DFT results

- Ga$_{2}$TiMg (space group No. 123), Ti$_{\mathrm{Ga}}$[0] defect, 32-site supercell, all Δμ = 0 relative to the elemental phases: r²SCAN+SOC defect formation enthalpy ΔH$_{f}$ 0.88 eV
- PtCoRh$_{2}$La$_{6}$ (space group No. 146), H$_{\mathrm{i}}$[0] defect, 30-site supercell, all Δμ = 0 relative to the elemental phases: DFT-HSE06 (remark: doubtful: it includes the strain energy of another functional's geometry) defect formation enthalpy ΔH$_{f}$ -0.57 eV
- SrPtAl6 (space group P4/mmm), neutral Al vacancy (5-fold site), 32-atom cell, from the pure elements: PET-OMat-S (machine-learned potential) defect formation enthalpy ΔH$_{f}$ 1.03 eV
- NiMg$_{11}$Sr (space group No. 2), N$_{\mathrm{i}}$[0] defect, 26-site supercell, all Δμ = 0 relative to the elemental phases: DFT (LDA) (remark: doubtful: it includes the strain energy of another functional's geometry) defect formation enthalpy ΔH$_{f}$ -1.70 eV